First-principles data

| Compound | Space group | System | Method | Remark | Isotropic hyperfine parameter a(⁶⁹Ga) [MHz] | ⁶⁹Ga anisotropic hyperfine parameter b (A∥ = a + 2b) [MHz] |
|---|---|---|---|---|---|---|
| wurtzite GaN | P63mc | Ge on Ga's site next to a vacancy of Ga, charge +1, spin 3/2, about C1 symmetry, nucleus: Ga with 4 N at 1.93 to 1.94 Å, 3.89 Å from the atom with the most spin, mean of 3 alike | PBEsol on HSE06 geometries | the ground state is unsure; the isotropic part lacks core polarization | -29.3 | -0.64 |